crystal, symmetry, method, result
Ca2Pd3Ge2, C2/m, r2SCAN, ⟨V_Bader⟩(Ca) 13.9 Å3; ⟨V_Bader⟩(Pd) 22.5 Å3; ⟨V_Bader⟩(Ge) 20.9 Å3
TaNbC2, R-3m, r2SCAN, "L* value 75; redness (a*) 5; CIELAB b* (+ yellow, − blue) 20; CIELAB chroma 21"
Na6SbF12, R-3, r2SCAN, E_form -2.6 eV per atom
TiW3(PO4)6, P1, r2SCAN+U, electron effective mass along the a axis 3.0 m_e; conduction-band effective mass at 15° from the normal to the (001) plane 14 m_e
Rb2Pu2Br7, Cmmm, r2SCAN+U, E_form -2.0 eV per atom
La3In5S12, Ia-3d, r2SCAN+rVV10, shear modulus 25.1 GPa; Young's modulus E 67.4 GPa; Poisson's ratio ν 0.34; theoretical density 4.58 g/cm^3; bulk modulus 70.6 GPa; universal anisotropy 0.18
TlCrSeO6, P312, HSE06, calculated bandgap energy 1.0 eV
Ta4V2Au3C3, C2/c, r2SCAN, shortest V–C distance 2.05 angstrom; shortest Ta–C distance 2.15 angstrom; shortest Ta–Au distance 2.85 angstrom
SrP6N12H4, Fmm2, r2SCAN, bulk elastic modulus 101 GPa
Fe3Ir, Pmmn, r2SCAN, ⟨V_Bader⟩(Fe) 10.6 Å3; ⟨V_Bader⟩(Ir) 18.4 Å3
Y3Au4Ge4, Immm, r2SCAN, E_form -0.7 eV per atom
La3EuHf4O14, R-3m, r2SCAN, Nv at 300 K 3.6e+20 cm^-3; energy separation to the next valence band of the same spin 0.02 eV; absolute energy difference between the majority- and minority-spin VBMs 0.13 eV